Simulation summary

compound & space group & system & method & remark & magnetic moment [μB per atom] \\
\hline
CoCrF6 & R-3 & - & PBEsol+SOC & - & 0.12 \\
W2CoPtNi2 & P4mm & - & PBEsol & - & 0.19 \\
Ba$_{2}$FeNbO$_{6}$ & No. 123 & ordered P4/mmm structure with 33% unlike-atom pairs & PBEsol & - & 0.38 \\
PuCo$_{3}$ & No. 166 & (0001) biaxial strain, ε = +0.5% & PBEsol & doubtful & 0.41 \\
Sc3FeO6 & Cmc21 & - & LAK & not the ground state & 0.50 \\
Fe$_{5}$Pt$_{4}$Ni & No. 123 & -1.5% [001] uniaxial strain & r2SCAN & - & 1.79 \\
TiVO$_{4}$ & No. 109 & +1% [100] uniaxial strain & MGGAC & - & 0.17 \\
Cu$_{2}$NiO$_{2}$ & No. 15 & 90-degree spiral spin configuration & LDA & - & 0.00 \\
C20H16Br4FeS8Se8 & P-1 & -2.4% biaxial strain in the (010) plane, other dimensions held & r2SCAN+D3(BJ) & - & 0.08 \\
ErZrBi & No. 129 & under 3 GPa pressure & r2SCAN & - & 0.89 \\
Rh4Fe & R-3m & - & LDA & - & 0.51 \\
Co$_{4}$Ag & No. 166 & - & r2SCAN & - & 1.48 \\
UAu$_{2}$Si$_{2}$ & No. 139 & - & PBEsol+SOC & - & 0.00 \\
UNi$_{2}$P$_{2}$ & No. 139 & ε = +2.25% along [110], all other strain components zero & r2SCAN & - & 0.49 \\
MnAgCuAl & No. 216 & - & PBEsol & - & 0.90 \\
HfVPb$_{3}$S$_{10}$ & No. 156 & - & rev-vdW-DF2 & - & 0.00 \\
Co$_{3}$PtCu$_{4}$ & No. 10 & (001) biaxial strain, ε = -1.6% & r2SCAN & - & 0.73 \\
SrMnBi2 & I-4m2 & - & r2SCAN+rVV10 & - & 0.00 \\
Ti$_{3}$IrCo$_{2}$ & No. 164 & - & PBEsol & - & 0.39 \\
SmRuGe & No. 129 & lattice fixed to that of SmFeGe & HSE06 & - & 1.98 \\
Fe$_{9}$Co$_{2}$Mn & No. 123 & - & PBEsol & - & 2.04 \\
NaCl-type AmP & - & - & PBEsol+SOC & - & 2.80 \\
FeIr$_{6}$Cu & No. 123 & -3.6% [110] uniaxial strain & r2SCAN & - & 0.57 \\
RuPt$_{2}$AgCu$_{4}$ & No. 166 & under biaxial strain of +1.5% in the (11-20) plane, other dimensions fixed & r2SCAN & - & 0.29 \\